We ran r2SCAN-D4/SMD//B3LYP-D4 on the wet-etch step in which aqueous H2O2 breaks the W-O bond of the WO3 cluster model WO2(OH)-OWO2OH while keeping its own O-O bond (extra explicit waters: 3, etchant: 1 M, path: new group binds to the metal first) (remark: this method missed its lab check; includes the metal's uptake of water; the metal may hold too few waters; forms with a further bridge, which can be much lower, were left out) and found that its Gibbs energy of the first transition state relative to the separated reactants (W-O forms, 25 °C) is -25.1 kJ/mol, its Gibbs energy of the first intermediate relative to the separated reactants (with the bond whole and a new group other than water on the metal, 25 °C) is -45.4 kJ/mol, its Gibbs energy of the second transition state relative to the separated reactants (H transfer, 25 °C) is -23.9 kJ/mol, its Gibbs energy of the second intermediate relative to the separated reactants (with the bond whole and a new group other than water on the metal, 25 °C) is -46.6 kJ/mol and its Gibbs energy of the third transition state relative to the separated reactants (W-O breaks and H transfer, 25 °C) is -34.7 kJ/mol.

We ran transition-state theory with Eckart tunneling on ωB97M-V//ωB97X-D3(BJ) on the gas-phase abstraction Ir(EtCp)(CO)2 + H → Ir(cyclo[C(CHCH3)CHCHCHCH])(CO)2 + H2 (remark: not checked against measurements) and found that its log10 of the rate constant in cm³ molecule⁻¹ s⁻¹ (100 °C, high-pressure limit) is -14.4, its log10 of the rate constant in cm³ molecule⁻¹ s⁻¹ (200 °C, high-pressure limit) is -13.7, its log10 of the rate constant in cm³ molecule⁻¹ s⁻¹ (300 °C, high-pressure limit) is -13.2 and its log10 of the rate constant in cm³ molecule⁻¹ s⁻¹ (400 °C, high-pressure limit) is -12.8.

When the band of the bend of OH bonded to Si (mixed with the Si-O stretch of OH bonded to Si; one mode per cell) at the reacting site after the step H2O(g) → OH* + H* (at the two atoms of one dimer (bare Si and bare Ge)) on clean (2 × 1) Si(001) surface (simulation cell of 2.4 nm²) is calculated with DFT (PBEsol) (remark: the product may have lower forms), the harmonic wavenumber is 778 cm-1.

When Co(CO)4 adsorbed on the CH3-precovered (4.4 nm⁻²), Al/Co-terminated CoAl(110) surface (A = 0.91 nm²) is calculated with r2SCAN+rVV10//rev-vdW-DF2 (remark: the same calculation in rev-vdW-DF2 missed its lab check on clean surfaces; the layer rearranges into a higher form than its reference, and a lower one may exist; a pose with a barely broken bond is lower; an adsorbed state may be short-lived; it may split as it lands; the slab's lower magnetic state isn't used), the adsorption energy (negative if bound) is -3.21 eV and the change in adsorption energy from the clean surface (positive if weaker) is 0.86 eV.

We ran rev-vdW-DF2 on the reaction Ir(hfac)* + H* → Ir* + Hhfac* on Ir(111) (Hhfac: hexafluoroacetylacetone (enol), hfac: hexafluoroacetylacetonate) (remark: this method missed its lab check; only an estimate, as no saddle converged) and found that its activation barrier from the separately adsorbed reactants is 1.36 eV.

We ran ωB97M-V//r2SCAN+rVV10 on the reaction O-H* + (O)2AlEt* → (O)3Al* + C2H6 (later ligand exchange; following O-H* + AlEt3 → O-AlEt2* + C2H6 and then O-H* + O-AlEt2* → (O)2AlEt* + C2H6; the grafted Al is bonded to two O and one OH of the surface) on hydroxylated α-Al2O3(0001), with 15.3 bridging OH per nm² (1.37 nm² cell) (remark: not checked against measurements) and found that its reaction energy (to the separated products) is -0.01 eV, its reaction energy (to the adsorbed products, before desorption) is -0.27 eV and its desorption energy of the gaseous product is 0.26 eV.

We ran DFT (r2SCAN) on an In atom (with a share of the trapped electrons; neighbours O at 2.10, 2.20, 2.24 and 2.26 Å; nearest metal In at 2.75 Å; 2.78 Å from the defect) at an O vacancy holding one H (charge -1; as H on metal; the missing O was bonded to 4 In; nearest metals In at 2.0 Å, In at 2.4 Å, Zn at 2.6 Å, In at 2.8 Å and In at 2.8 Å) in amorphous phase of In-Ga-Zn-O with 10:1:1 cation stoichiometry (remark: not checked against measurements; a learned potential made the glass; it may ionize in a larger cell; metals trap two of the electrons, and in HSE06 such forms are almost never as stable as charge +1; includes a lasting rearrangement of the glass; without the cell's charged background, about 0.2 eV higher per unit of positive charge; with the core hole its sign may differ) and found that its initial-state In 1s binding-energy shift (relative to its element's mean in the defect-free film) is 0.38 eV and its initial-state In 1s binding-energy shift (relative to the same atom without the defect) is 0.71 eV.

We ran TASK on r2SCAN+rVV10 geometries on Mo-site-doped 2H-MoS2 (P63/mmc) with an atomic ratio Fe/(Mo + Fe) of 4.17% (7.7×10²⁰ cm⁻³) (layered bulk, q = 0 dopants in a periodic supercell, cell fixed at the host r2SCAN+rVV10 lattice, dopant site mm2, spin-orbit coupling not included) (remark: not checked against measurements; another form is close in energy, and other methods may prefer it) and found that its shift on doping of the fourth-lowest level into which the conduction band edge splits (minority spin) is 0.215 eV and its spectral weight of the fourth-lowest level into which the conduction band edge splits (minority spin) is 14 %.